Calculated properties

At the ωB97M-V/SMD//B3LYP-D4 level, the third transition state in the aqueous cleavage of the Si-N bond of SiF3-N(CH3)2 (a cluster model of SiCN) by OH⁻ (3 further explicit waters, etchant at 1 mol/L, associative path; at this point: 2 H transfers) shows a Wiberg index of the scissile Si–N bond to the leaving group of 0.43, an IAO atomic charge at the Si centre of 1.98 e and an IAO-derived partial atomic charge on the N being displaced of -0.49 e.
At the ωB97M-V/SMD//B3LYP-D4 level, the sixth transition state in the aqueous cleavage of the Si-N bond of Si(NH2)2(OH)-NHSiH3 (a cluster model of silicon nitride) by water (6 further explicit waters, in pure water, associative path; at this point: Si-N breaks) shows a Wiberg index of the scissile Si–N bond to the leaving group of 0.22, an IAO atomic charge at the Si centre of 1.77 e and an IAO-derived partial atomic charge on the N being displaced of -0.96 e.
According to ωB97M-V/SMD//B3LYP-D4, the ninth transition state in the aqueous cleavage of the Si-N bond of SiF2-NH in the ring SiF2NH(SiH2NH)3 (a cluster model of silicon nitride) by water (helped by H3PO4) (3 further explicit waters, etchant at 1 mol/L, associative path; at this point: Si-N breaks) has a Wiberg index of the scissile Si–N bond to the leaving group of 0.21, an IAO atomic charge at the Si centre of 1.95 e and an IAO-derived partial atomic charge on the N being displaced of -0.99 e.
According to ωB97M-V/SMD//B3LYP-D4, the second activated complex in the rupture of the Si–N bond of Si(OH)F<sub>2</sub>–NHSiH<sub>3</sub> (a cluster mimicking silicon nitride) by H<sub>2</sub>PO<sub>4</sub>⁻ in aqueous medium (3 further explicit waters, etchant at 1 mol/L, associative path; at this point: H transfer) has a Wiberg index of the scissile Si–N bond to the leaving group of 0.61, an IAO atomic charge at the Si centre of 1.92 e and an IAO-derived partial atomic charge on the N being displaced of -1.08 e.
At the ωB97M-V/SMD//B3LYP-D4 level, the third intermediate in the aqueous cleavage of the Si-N bond of Si(NHSiH3)2(NH2)-NHSiH3 (a cluster model of silicon nitride) by HF2⁻ with NH4⁺ (3 further explicit waters, etchant at 1 mol/L, its parts already together, associative path; at this point: adduct) shows a Wiberg index of the scissile Si–N bond to the leaving group of 0.42, an IAO atomic charge at the Si centre of 1.74 e, an IAO-derived partial atomic charge on the N being displaced of -0.95 e and a Wiberg bond index of the newly formed Si–F bond of 0.45.
At the ωB97M-V/SMD//B3LYP-D4 level, the first intermediate in the cleavage of the Si–N bond of the SiCN cluster model SiF<sub>3</sub>-NHCH<sub>3</sub> by HF<sub>2</sub>⁻ in water (3 further explicit waters, etchant at 1 mol/L, associative path; at this point: adduct) shows a Wiberg index of the scissile Si–N bond to the leaving group of 0.75, an IAO atomic charge at the Si centre of 1.99 e and an IAO-derived partial atomic charge on the N being displaced of -0.86 e.
At the ωB97M-V/SMD//B3LYP-D4 level, the fifth intermediate in the aqueous cleavage of the Si-N bond of Si(NH2)2(OH)-NHSiH3 (a cluster model of silicon nitride) by OH⁻ (4 further explicit waters, etchant at 1 mol/L, associative path; at this point: adduct) shows a Wiberg index of the scissile Si–N bond to the leaving group of 0.31, an IAO atomic charge at the Si centre of 1.72 e and an IAO-derived partial atomic charge on the N being displaced of -0.94 e.
According to ωB97M-V/SMD//B3LYP-D4, the first-formed intermediate of the etch step in which aqueous HF<sub>2</sub>⁻ breaks the Si-N linkage of the silicon nitride model compound SiF<sub>3</sub>-N(SiH<sub>3</sub>)<sub>2</sub> (6 further explicit waters, etchant at 1 mol/L, associative path; at this point: adduct) has a Wiberg index of the scissile Si–N bond to the leaving group of 0.74, an IAO atomic charge at the Si centre of 1.99 e and an IAO-derived partial atomic charge on the N being displaced of -1.34 e.